Calculations on monoclinic Sc<sub>3</sub>Co<sub>6</sub>ZnIn<sub>2</sub> in #12 with DFT-r2SCAN yield a mean bond length between the Zn site and its 14 nearest neighbours of 2.788 Å.
Calculations on Zn2ScPd2 in C2/m with DFT-PBEsol yield a mean bond length between the Zn site and its 14 nearest neighbours of 2.937 Å.